First-principles data

CrCo$_{7}$ (P4/mmm, no. 123), -1.5% isotropic strain within the (001) plane by TASK → calculated band gap 0.0 eV
C$_{9}$H$_{6}$AuClN$_{3}$PS$_{3}$ (P$\bar{1}$, no. 2) by HSE06+D3 → calculated band gap 4.2 eV